Calculated properties

* SiGe (P-6m2), -1.5% biaxial strain in the (10-10) plane, other dimensions held: MACE-MPA-0 (machine-learned potential) strain energy 6.417 meV/atom, mean in-plane stress (negative in compression) -3.262 GPa
* scandium indium nitride Sc2InN3 (P4/mmm), +4.5% [001] uniaxial strain, lateral dimensions fixed: MACE-MPA-0 (machine-learned potential) lowest optical phonon frequency at Γ (imaginary shown as negative) 82.29 cm^-1
* platinum cobalt tin sulfide PtCo3SnS2 (R-3m): PET-OMat-S (machine-learned potential) ΔHf -0.1 eV/atom
* Ge4Bi3SbTe10 (Pm): PET-MAD-S 1.6 (machine-learned potential) cell volume per atom 33 Å^3/atom